Computed values

Crystal, Space group, Method, Remark, net spin moment [Bohr magnetons per atom]
CsBeAlP2, #119, r²SCAN, -, 0.00
LaBe2H7, #1, r²SCAN, -, 0.00
CrO3, #12, r2SCAN+rVV10, -, 0.00
CsOCN, #46, r²SCAN, -, 0.00
Co3O5(OH), #31, r²SCAN, -, 0.20
Cu5Ga3O8, R-3m, r²SCAN, -, 0.00
GdPd5In4, P4/m, r²SCAN, -, 0.72
Li2Fe3O5, #1, PBE+U, the magnetic order is undecided, 0.00
Cs2K4S3, #182, r²SCAN, -, 0.00
Ba2Sn, #62, GGA-PBE, -, 0.00
NaTiH4, #125, r²SCAN, -, 0.00
Rb7Mn4F18, #160, r2SCAN+U, -, 0.24
Tl2SiTe3, #2, r2SCAN+rVV10, -, 0.00
S2O3Cl3, P-1, r2SCAN+D4, -, 0.00
NpPt2Si2, #139, r²SCAN, -, 0.00
Sr2Rh3Ga, #194, r²SCAN, -, 0.00
CaLa2NiO6, #14, r2SCAN+U, -, 0.00
TaNiOs2, #12, r²SCAN, -, 0.00
NaMnFeO3, #156, r2SCAN+U, -, 0.00
Rb13O7, #44, r²SCAN, -, 0.05
LiAuF4, #124, r²SCAN, -, 0.00
RbInSe2, #122, r2SCAN+rVV10, -, 0.00
VF3, #227, r2SCAN+U+rVV10, -, 0.50
LuYMn2Co8, #191, r²SCAN, -, 1.60